Crystal  Symmetry  System  Functional  Result
Hf5Cd4Al  P4/mmm, no. 123  (001) plane strained biaxially by +1.5%, remaining dimensions unchanged  PBEsol  DOS within ~0.2 eV of E_F 0.907 states/eV per atom; elastic strain energy 6.115 meV/atom; mean in-plane stress σ_∥ (positive = tensile) 3.172 GPa
IrCuAl2  Cmme, no. 67  external pressure of 3 GPa  r2SCAN  DOS within ~0.2 eV of E_F 0.074 states/eV per atom
AsAlNSb  P3m1  on the lattice of InAlNSb  HSE06  DOS within ~0.2 eV of E_F 0.240 states/eV per atom
RhCo5Ni4  P3m1  -2.25% biaxial strain in the (0001) plane, other dimensions held  PBEsol  DOS within ~0.2 eV of E_F 1.076 states/eV per atom; spin polarisation near the Fermi level -53.15 %; highest spin moment of any atom 1.713 μB; elastic strain energy 22.22 meV/atom; mean in-plane stress σ_∥ (positive = tensile) -15.16 GPa